Computed values

Formula & Space group & Method & Finite-temperature volume V at 300 K (DFT-PBEsol, vibrations included) [A^3/atom] \\
\hline
HfMgN$_{2}$ & I4$_{1}$/amd & PBEsol, at 300 K with vibrations & 11.18 \\